{"formula": "aqueous conversion of [Fe(C10H13N2O8)(H2O)] (distorted octahedral, sextet, ligand bound by 2 amine N and 3 carboxyl O, protonated at carboxyl O) to [Fe(C10H13N2O8)(H2O)] (pentagonal bipyramidal, sextet, ligand bound by 2 amine N and 4 carboxyl O, protonated at carboxyl O)", "case": "ligand, in any protonation state: ethylenediaminetetraacetate", "xc": "ωB97M-V/SMD//B3LYP-D4 with no outer waters", "remark": "not checked against measurements", "standard Gibbs energy difference (products − reactants) at 25 °C [kJ/mol]": -9.7}
{"formula": "the aqueous conversion of [TiO(C6H5O3)(OH)3]²⁻ (distorted octahedral, singlet, ligand bound by 1 carbonyl O and 1 phenolic O) to [TiO(C6H5O3)(OH)3]²⁻ (trigonal bipyramidal, singlet, ligand bound by 1 phenolic O)", "case": "ligand, in any protonation state: maltolate", "xc": "PBE0-D3(BJ)/SMD//B3LYP-D4 with no outer waters", "remark": "not checked against measurements", "standard Gibbs energy difference (products − reactants) at 25 °C [kJ/mol]": 10.2}
{"formula": "aqueous conversion of [TiO(C2H3NO2)(OH)2]²⁻ (square pyramidal, singlet, ligand bound by 1 O on N and 1 carbonyl O) to [Ti(C2H3NO2)(OH)4]²⁻ (octahedral, singlet, ligand bound by 1 O on N and 1 carbonyl O)", "case": "balanced by liquid water; ligand, in any protonation state: acetohydroxamate", "xc": "ωB97M-V/SMD//B3LYP-D4 with 12 explicit outer waters and a learned potential's vibrations", "remark": "not checked against measurements; unsure by about 10 kJ/mol", "standard Gibbs energy difference (products − reactants) at 25 °C [kJ/mol]": 1.0}
{"formula": "aqueous conversion of [La(C3H2O4)2(H2O)7]⁻ (tricapped trigonal prismatic, singlet, ligand bound by 2 carboxyl O) to [La(C3H2O4)2(H2O)6]⁻ (tricapped trigonal prismatic, singlet, ligand bound by 3 carboxyl O)", "case": "balanced by liquid water; ligand, in any protonation state: malonate", "xc": "PBE0-D3(BJ)/SMD//B3LYP-D4 with no outer waters", "remark": "not checked against measurements", "standard Gibbs energy difference (products − reactants) at 25 °C [kJ/mol]": 0.4}
{"formula": "aqueous conversion of [GeF(H2O)2]⁺ (trigonal pyramidal, singlet) to [GeF(H2O)4]⁺ (square pyramidal, singlet)", "case": "balanced by liquid water", "xc": "ωB97M-V/SMD//B3LYP-D4 with no outer waters", "remark": "not checked against measurements", "standard Gibbs energy difference (products − reactants) at 25 °C [kJ/mol]": 20.3}
{"formula": "aqueous conversion of [Ca(SO4)(OH)(H2O)5]⁻ (distorted pentagonal bipyramidal, singlet, ligand bound by 1 sulfuryl O) to [Ca(SO4)(OH)(H2O)4]⁻ (pentagonal bipyramidal, singlet, ligand bound by 2 sulfuryl O)", "case": "balanced by liquid water; ligand, in any protonation state: sulfate", "xc": "ωB97M-V/SMD//B3LYP-D4 with no outer waters", "remark": "not checked against measurements", "standard Gibbs energy difference (products − reactants) at 25 °C [kJ/mol]": -4.6}
{"formula": "aqueous conversion of [WO2(C2H3O2)2(OH)(H2O)]⁻ (distorted octahedral, singlet, ligand bound by 2 carboxyl O) to [WO2(C2H3O2)2(OH)]⁻ (octahedral, singlet, ligand bound by 3 carboxyl O)", "case": "balanced by liquid water; ligand, in any protonation state: acetate", "xc": "r2SCAN-D4/SMD//B3LYP-D4 with no outer waters", "remark": "not checked against measurements", "standard Gibbs energy difference (products − reactants) at 25 °C [kJ/mol]": -14.2}
{"formula": "the aqueous conversion of [TaO(C6H8N3O2)(OH)2] (distorted octahedral, singlet, ligand bound by 1 amine N, 1 carboxyl O and 1 ring N, protonated at ring N) to [TaO(C6H9N3O2)(OH)3] (octahedral, singlet, ligand bound by 1 amine N and 1 carboxyl O, protonated at ring N ×2)", "case": "balanced by liquid water; ligand, in any protonation state: L-histidinate", "xc": "PBE0-D3(BJ)/SMD//B3LYP-D4 with no outer waters", "remark": "not checked against measurements", "standard Gibbs energy difference (products − reactants) at 25 °C [kJ/mol]": 26.8}
{"formula": "the aqueous conversion of [WF4(H2O)2] (octahedral, triplet) to [WF4(H2O)2] (octahedral, singlet)", "xc": "LC-ωPBE-D3(BJ)/SMD//B3LYP-D4 with no outer waters", "remark": "not checked against measurements", "standard Gibbs energy difference (products − reactants) at 25 °C [kJ/mol]": 76.7}
{"formula": "aqueous conversion of [Ge(C2H4O2)(OH)4]²⁻ (octahedral, singlet, ligand bound by 2 alcohol O) to [Ge(C2H5O2)(OH)5]²⁻ (octahedral, singlet, ligand bound by 1 alcohol O, protonated at alcohol O)", "case": "balanced by liquid water; ligand, in any protonation state: ethylene glycol", "xc": "PBE0-D3(BJ)/SMD//B3LYP-D4 with no outer waters", "remark": "not checked against measurements", "standard Gibbs energy difference (products − reactants) at 25 °C [kJ/mol]": 24.0}
{"formula": "aqueous conversion of [WO(C6H4O2)(C6H5O2)2] (distorted octahedral, singlet, ligand bound by 4 phenolic O and 1 phenolic OH, protonated at coordinated phenolic O and phenolic O) to [WO(C6H5O2)3(OH)] (octahedral, singlet, ligand bound by 3 phenolic O and 1 phenolic OH, protonated at coordinated phenolic O and phenolic O ×2)", "case": "balanced by liquid water; ligand, in any protonation state: catecholate", "xc": "r2SCAN-D4/SMD//B3LYP-D4 with no outer waters", "remark": "not checked against measurements", "standard Gibbs energy difference (products − reactants) at 25 °C [kJ/mol]": 20.5}
{"formula": "aqueous conversion of [Ca(C4H4O6)(OH)(H2O)4]⁻ (distorted octahedral, singlet, ligand bound by 1 carboxyl O, protonated at alcohol O ×2) to [Ca(C4H3O6)(H2O)5]⁻ (pentagonal bipyramidal, singlet, ligand bound by 1 alcohol O and 1 carboxyl O, protonated at alcohol O)", "case": "balanced by liquid water; ligand, in any protonation state: L-tartrate", "xc": "PBE0-D3(BJ)/SMD//B3LYP-D4 with no outer waters", "remark": "not checked against measurements", "standard Gibbs energy difference (products − reactants) at 25 °C [kJ/mol]": 6.4}
{"formula": "aqueous conversion of [Ba(C2O4)(H2O)8] (capped square antiprismatic, singlet, ligand bound by 1 carboxyl O) to [Ba(C2O4)(H2O)7] (dodecahedral, singlet, ligand bound by 1 carboxyl O)", "case": "balanced by liquid water; ligand, in any protonation state: oxalate", "xc": "ωB97M-V/SMD//B3LYP-D4 with 12 explicit outer waters and a learned potential's vibrations", "remark": "not checked against measurements; unsure by about 10 kJ/mol", "standard Gibbs energy difference (products − reactants) at 25 °C [kJ/mol]": 12.0}
{"formula": "aqueous conversion of [Sc(NH2O)(H2O)5]²⁺ (distorted pentagonal bipyramidal, singlet, ligand bound by 1 O on N and 1 amine N) to [Sc(NH2OH)(OH)(H2O)4]²⁺ (octahedral, singlet, ligand bound by 1 O on N, protonated at amine N)", "case": "balanced by liquid water; ligand, in any protonation state: hydroxylamine", "xc": "LC-ωPBE-D3(BJ)/SMD//B3LYP-D4 with no outer waters", "remark": "not checked against measurements", "standard Gibbs energy difference (products − reactants) at 25 °C [kJ/mol]": 13.4}
{"formula": "aqueous conversion of [Mn(NO3)2(H2O)4] (pentagonal bipyramidal, sextet, ligand bound by 3 O) to [Mn(NO3)2(H2O)3] (pentagonal bipyramidal, sextet, ligand bound by 4 O)", "case": "balanced by liquid water; ligand, in any protonation state: nitrate", "xc": "LC-ωPBE-D3(BJ)/SMD//B3LYP-D4 with no outer waters", "remark": "not checked against measurements", "standard Gibbs energy difference (products − reactants) at 25 °C [kJ/mol]": -7.6}
{"formula": "aqueous conversion of [Sb(C10H13N2O8)] (roughly square pyramidal, singlet, ligand bound by 2 amine N and 3 carboxyl O, protonated at carboxyl O) to [Sb(C10H13N2O8)(H2O)] (pentagonal pyramidal, singlet, ligand bound by 2 amine N and 3 carboxyl O, protonated at carboxyl O)", "case": "balanced by liquid water; ligand, in any protonation state: ethylenediaminetetraacetate", "xc": "ωB97M-V/SMD//B3LYP-D4 with no outer waters", "remark": "not checked against measurements", "standard Gibbs energy difference (products − reactants) at 25 °C [kJ/mol]": 27.6}
{"formula": "aqueous conversion of [Ce(C6H4O2)2(H2O)4]⁻ (distorted dodecahedral, doublet, ligand bound by 4 phenolic O) to [Ce(C6H4O2)2(H2O)3]⁻ (capped trigonal prismatic, doublet, ligand bound by 4 phenolic O)", "case": "balanced by liquid water; ligand, in any protonation state: catecholate", "xc": "PBE0-D3(BJ)/SMD//B3LYP-D4 with no outer waters", "remark": "not checked against measurements", "standard Gibbs energy difference (products − reactants) at 25 °C [kJ/mol]": -10.6}
{"formula": "aqueous conversion of [Zr(C7H3NO4)(OH)2(H2O)2] (pentagonal bipyramidal, singlet, ligand bound by 2 carboxyl O and 1 ring N) to [Zr(C7H3NO4)(OH)2(H2O)3] (dodecahedral, singlet, ligand bound by 2 carboxyl O and 1 ring N)", "case": "balanced by liquid water; ligand, in any protonation state: dipicolinate", "xc": "ωB97M-V/SMD//B3LYP-D4 with 12 explicit outer waters and a learned potential's vibrations", "remark": "not checked against measurements; unsure by about 10 kJ/mol", "standard Gibbs energy difference (products − reactants) at 25 °C [kJ/mol]": 3.0}
{"formula": "aqueous conversion of [Mg(C2H7O7P2)(H2O)4]⁺ (octahedral, singlet, ligand bound by 2 phosphoryl O, protonated at alcohol O and phosphoryl O ×3) to [Mg(C2H7O7P2)(H2O)5]⁺ (octahedral, singlet, ligand bound by 1 phosphoryl O, protonated at alcohol O and phosphoryl O ×3)", "case": "balanced by liquid water; ligand, in any protonation state: 1-hydroxyethane-1,1-diphosphonate", "xc": "r2SCAN-D4/SMD//B3LYP-D4 with no outer waters", "remark": "not checked against measurements", "standard Gibbs energy difference (products − reactants) at 25 °C [kJ/mol]": 5.3}
{"formula": "aqueous conversion of [Fe(C6H19N4)(OH)(H2O)2]³⁺ (octahedral, sextet, ligand bound by 3 amine N, protonated at amine N) to [Fe(C6H18N4)(H2O)2]³⁺ (octahedral, doublet, ligand bound by 4 amine N)", "case": "balanced by liquid water; ligand, in any protonation state: triethylenetetramine", "xc": "ωB97M-V/SMD//B3LYP-D4 with 12 explicit outer waters and a learned potential's vibrations", "remark": "not checked against measurements; unsure by about 10 kJ/mol", "standard Gibbs energy difference (products − reactants) at 25 °C [kJ/mol]": 19.0}
{"formula": "aqueous conversion of [AgBr(H2O)2] (distorted T-shaped, singlet) to [AgBr(H2O)] (linear, singlet)", "case": "balanced by liquid water", "xc": "r2SCAN-D4/SMD//B3LYP-D4 with no outer waters", "remark": "not checked against measurements", "standard Gibbs energy difference (products − reactants) at 25 °C [kJ/mol]": -1.9}
{"formula": "aqueous conversion of [Ce(C2H3O2)2(H2O)6]²⁺ (bicapped square antiprismatic, singlet, ligand bound by 4 carboxyl O) to [Ce(C2H3O2)2(H2O)6]²⁺ (dodecahedral, singlet, ligand bound by 2 carboxyl O)", "case": "ligand, in any protonation state: acetate", "xc": "ωB97M-V/SMD//B3LYP-D4 with no outer waters", "remark": "not checked against measurements", "standard Gibbs energy difference (products − reactants) at 25 °C [kJ/mol]": 8.9}
{"formula": "aqueous conversion of [TiF2(OH)(H2O)3] (octahedral, doublet) to [TiF2(OH)(H2O)2] (trigonal bipyramidal, doublet)", "case": "balanced by liquid water", "xc": "ωB97M-V/SMD//B3LYP-D4 with no outer waters", "remark": "not checked against measurements", "standard Gibbs energy difference (products − reactants) at 25 °C [kJ/mol]": 10.8}
{"formula": "aqueous conversion of [Zr(C7H5O3)(OH)3(H2O)2] (distorted octahedral, singlet, ligand bound by 1 carboxyl O, protonated at phenolic O) to [Zr(C7H4O3)(OH)2(H2O)2] (octahedral, singlet, ligand bound by 1 carboxyl O and 1 phenolic O)", "case": "balanced by liquid water; ligand, in any protonation state: salicylate", "xc": "r2SCAN-D4/SMD//B3LYP-D4 with no outer waters", "remark": "not checked against measurements", "standard Gibbs energy difference (products − reactants) at 25 °C [kJ/mol]": 1.7}